Computed values

Compound & Space group & System & Method & Mean IS (vs. metallic Ir) [mm/s] \\
\hline
Ti2MnIr2CuGa2 & P-4m2 & 193Ir Mössbauer spectrum & r2SCAN meta-GGA & 0.79 \\